First-principles data

A surface O atom (bonded to 2 H and Hf; donating an H bond to Cl; 0.4 Å above the adsorbate-free surface's top heavy atom) beside intact adsorbed NbCl5 on hydroxylated monoclinic HfO₂(1̄11) surface (2.3 terminal OH/nm², 2.3 bridging OH/nm²) (coverage 0.76 per nm²) was studied in r2SCAN on r2SCAN+rVV10 geometries (remark: a bond of the surface opens), where its ground-state Bader charge of O equals -1.34 e and its Bader charge on core-ionised O, counting the hole's positive charge equals -0.87 e.